Simulation summary

| Formula | Symmetry | Case | Functional | Remark | Result |
|---|---|---|---|---|---|
| MgPb | Pmma | - | DFT-r2SCAN | doubtful | near-Fermi-level density of states (DOS, window half-width ≈ 0.2 eV) 0.371 states/eV per atom |
| TaAs | I41md | Ge substituting for As, 1 in 18 | DFT-PBE | - | substitution energy E_sub 0.8 eV |
| Ni2CdO4 | I4_1/a | - | PET-OMat-S (machine-learned potential) | - | bulk modulus 128 GPa |
| Ti2Pd3 (001) surface | Cmcm | 4.6 Å slab | DFT-PBE | - | E_vac − E_F 4.0 eV |
| Ni2AlAs | Pmn21 | (010) surface, 10.8 Å film | DFT-PBE | - | Fermi-level density of states 0.577 states/eV per atom |
| Pb3Sn2Se2Te3 (010) surface | Imm2 | 12.5 Å slab | WC | - | IP 4.2 eV |
| Hf2Zr2Se3S5 | - | sheet | HSE06@PBE | - | IP 6.4 eV |
| AlGa2N3 | Imm2 | (100) surface, 6.3 Å film | DFT-PBE | - | IP 5.7 eV |